Cu2CdSiTe2S2 in Fmm2 by r²SCAN => Cu 3d orbital occupancy per atom 9.8, occupied Cu 3d band center relative to the valence band maximum -2.09 eV, Cd 4d orbital occupancy per atom 10, occupied Cd 4d band center relative to the valence band maximum -9.22 eV, Si 3p orbital occupancy per atom 2.3, Te 5s orbital occupancy per atom 1.8
triclinic C₂₄H₄₂As₂Cl₂Pd in P1̄ by r2SCAN+rVV10 => Pd 4d orbital occupancy per atom 9.0, occupied Pd 4d band center relative to the valence band maximum -1.61 eV, C 2p orbital occupancy per atom 3.3, As 4s orbital occupancy per atom 1.4, occupied As 4s band center relative to the valence band maximum -10.62 eV, As 4p orbital occupancy per atom 2.8
monoclinic intermetallic PdIn₃Sn in C2/m by r²SCAN => Pd 4d orbital occupancy per atom 9.3, band center ε_4d − EF of occupied Pd states -3.59 eV, In 5s orbital occupancy per atom 1.2, band center ε_5s − EF of occupied In states -4.98 eV, In 5p orbital occupancy per atom 1.8, band center ε_5p − EF of occupied In states -3.41 eV
orthorhombic intermetallic BaPd₅Ga₂ in Immm by r²SCAN => Ga 4p orbital occupancy per atom 2.1, band center ε_4p − EF of occupied Ga states -3.52 eV
monoclinic barium palladium arsenide (Ba₃PdAs) in P2₁/c by r2SCAN+rVV10 => As 4p orbital occupancy per atom 4.9, band center ε_4p − EF of occupied As states -1.89 eV
triclinic intermetallic CoNi₄Pt₇ in P1̄ by r²SCAN => Co 3d orbital occupancy per atom 7.6, band center ε_3d − EF of occupied Co states -2.68 eV, Ni 3d orbital occupancy per atom 8.7, band center ε_3d − EF of occupied Ni states -2.10 eV, Pt 5d orbital occupancy per atom 9.0, band center ε_5d − EF of occupied Pt states -3.72 eV
trigonal Li₂HfF₆ (lithium hexafluorohafnate) in P3̄1m by r²SCAN => Hf 5d orbital occupancy per atom 1.4, occupied Hf 5d band center relative to the valence band maximum -2.31 eV, F 2p orbital occupancy per atom 5.6, occupied F 2p band center relative to the valence band maximum -1.24 eV
SiCl2 in C2/c by r2SCAN+rVV10 => Si 3p orbital occupancy per atom 2.3, Cl 3p orbital occupancy per atom 5.3, occupied Cl 3p band center relative to the valence band maximum -3.08 eV
monoclinic potassium zinc uranium nitride (KZnUN₃) in P2₁/m by r²SCAN => K 3p orbital occupancy per atom 6.0, occupied K 3p band center relative to the valence band maximum -13.73 eV, Zn 3d orbital occupancy per atom 9.9, occupied Zn 3d band center relative to the valence band maximum -6.36 eV, U 6d orbital occupancy per atom 2.0, occupied U 6d band center relative to the valence band maximum -3.17 eV
cubic intermetallic BaSr₃Au₄ in Im3̄m by r²SCAN => Ba 5p orbital occupancy per atom 6.0, band center ε_5p − EF of occupied Ba states -14.12 eV, Au 5d orbital occupancy per atom 9.9, band center ε_5d − EF of occupied Au states -4.61 eV
monoclinic La₆Ge₂N in P2₁/c by r²SCAN => La 5d orbital occupancy per atom 2.0, band center ε_5d − EF of occupied La states -1.53 eV, La 4f orbital occupancy per atom 0.1, band center ε_4f − EF of occupied La states -1.41 eV, Ge 4s orbital occupancy per atom 1.4, band center ε_4s − EF of occupied Ge states -7.83 eV
tetragonal zirconium manganese ruthenium boride (Zr₂MnRu₅B₂) in P4/mbm by r²SCAN => Zr 4d orbital occupancy per atom 2.9, band center ε_4d − EF of occupied Zr states -2.69 eV, Mn 3d orbital occupancy per atom 5.5, band center ε_3d − EF of occupied Mn states -2.58 eV, Ru 4d orbital occupancy per atom 7.3, band center ε_4d − EF of occupied Ru states -2.64 eV